{"formula": "hexagonal Cd3S2Se (10-10) surface", "sg": "#186", "case": "7.3 Å film", "xc": "LDA", "remark": "doubtful: it includes the strain energy of another functional's geometry", "surface energy γ [J/m²]": 0.4}
{"formula": "stannite-type SnCdCu2Te4", "case": "calcium at the cadmium position, 1 in 4", "xc": "PET-OMat-S (machine-learned potential)", "ΔE_sub [eV]": -1.5}
{"formula": "trigonal Pt2TiS5Se", "sg": "#156", "case": "indium at the platinum position (site 2 of 2), 25% In", "xc": "r2SCAN+D3(BJ)", "unit cell dimension a [Å]": 3.548, "lattice parameter c [Å]": 16.22, "average bond length at the dopant site (6 nearest neighbors) [Å]": 2.572, "change in cell volume per atom [%]": 1.142}
{"formula": "tetragonal Zn2MgSe3", "sg": "#119", "case": "neutral interstitial copper, 30-atom cell, from the pure elements", "xc": "HSE06", "remark": "doubtful: it includes the strain energy of another functional's geometry", "ΔEf [eV]": 2.6}
{"formula": "monoclinic In4GaAsPSb3", "sg": "#6", "xc": "LDA", "remark": "doubtful: it includes the strain energy of another functional's geometry", "heat of formation [eV/atom]": -0.1}
{"formula": "InAlGaBP4", "sg": "Pm", "xc": "r2SCAN0", "remark": "doubtful: it includes the strain energy of another functional's geometry", "enthalpy of mixing ΔH_mix from the Amm2 end members InAl2BP4 and InGa2BP4 [meV/atom]": 0.172}
{"formula": "monoclinic In5NAs3Sb", "sg": "#8", "xc": "PET-OMAD-S (machine-learned potential)", "heat of formation [eV/atom]": 0.0}
{"formula": "cubic AlPd", "sg": "#198", "case": "gallium at the aluminum position, 1 in 16", "xc": "PBEsol", "D(E) averaged from about 0.4 eV below to about 0.4 eV above EF [states/eV per atom]": 0.273}
{"formula": "tetragonal ordered Mg0.5Hg0.5Se", "sg": "#122", "xc": "r2SCAN", "mean atomic volume [Å³ per atom]": 28}
{"formula": "tetragonal Fe2SrBaO6", "sg": "#123", "case": "neutral vacant strontium site, 40-atom cell", "xc": "r2SCAN", "remark": "doubtful: two programs disagree under PBEsol", "cell spin magnetic moment [μ_B]": 30.94}
{"formula": "orthorhombic AlNi4Y", "sg": "#65", "case": "neutral vacant yttrium site, 36-atom cell, from the pure elements", "xc": "PBEsol", "ΔEf [eV]": 4.8}
{"formula": "tetragonal Pd9ZrHf2", "sg": "#123", "case": "neutral vacant hafnium site, 24-atom cell", "xc": "r2SCAN+SOC", "remark": "doubtful: the average over energy may be far from the value at the Fermi level itself, and can even change the other way", "D(E) averaged from about 0.4 eV below to about 0.4 eV above EF [states/eV per atom]": 0.462}
{"formula": "χ-Co3W", "case": "vanadium at the cobalt position, 1 in 18", "xc": "PBEsol", "D(E) averaged from about 0.4 eV below to about 0.4 eV above EF [states/eV per atom]": 0.977, "spin polarisation near the Fermi level [%]": 0.52, "largest on-site spin moment [μ_B]": 0.447}
{"formula": "Sn4HfSSe9", "case": "arsenic at the selenium position (site 2 of 9) in a sheet, 1 in 18", "xc": "optB86b-vdW", "remark": "doubtful", "WF [eV]": 5.9}
{"formula": "triclinic BiBaSe3", "sg": "#2", "case": "bromine at the selenium position (5-fold site), 1 in 18", "xc": "HSE06", "remark": "doubtful", "ΔE_sub [eV]": -0.1}
{"formula": "tetragonal WNb2Si2 (100) surface", "sg": "#127", "case": "6.6 Å film", "xc": "WC", "remark": "doubtful: it includes the strain energy of another functional's geometry", "surface energy γ [J/m²]": 2.7}
{"formula": "triclinic PtBa6As2", "sg": "#2", "case": "cobalt at the platinum position, 1 in 4", "xc": "r2SCAN", "D(E) averaged from about 0.4 eV below to about 0.4 eV above EF [states/eV per atom]": 0.647}
{"formula": "MoV2", "case": "(110) film, about 11 Å thick, with Nb for the outermost V", "xc": "HSE06", "computed electronic band gap [eV]": 0.0}
{"formula": "trigonal PbMg2F6", "sg": "#162", "case": "neutral vacant fluorine site, 27-atom cell, from the pure elements", "xc": "SevenNet-l3i5 (machine-learned potential)", "ΔEf [eV]": 5.6}
{"formula": "Sr2IrZn", "sg": "R3m", "case": "neutral Ir vacancy, 28-atom cell, from the pure elements", "xc": "LDA", "remark": "doubtful: it includes the strain energy of another functional's geometry", "ΔEf [eV]": 1.2}
{"formula": "orthorhombic Nb2ZrC3", "sg": "#71", "case": "neutral interstitial nitrogen, 30-atom cell", "xc": "SCAN+rVV10", "D(E) averaged from about 0.4 eV below to about 0.4 eV above EF [states/eV per atom]": 0.296}
{"formula": "YbCuBi", "sg": "Cmc21", "xc": "r2SCAN+SOC", "D(E) averaged from about 0.4 eV below to about 0.4 eV above EF [states/eV per atom]": 3.304}
{"formula": "GaAl4AsSb4", "sg": "R3m", "case": "(11-20) surface, 8.6 Å film", "xc": "HISS", "E_vac − E_VBM [eV]": 5.5}
{"formula": "orthorhombic BiNi2ZrSc4", "sg": "#69", "case": "silver at the bismuth position, 1 in 4", "xc": "r2SCAN", "ΔE_sub [eV]": 1.4}